WVNb (No. 129)
functional: vdW-DF2
volume per atom: 17 Å³/atom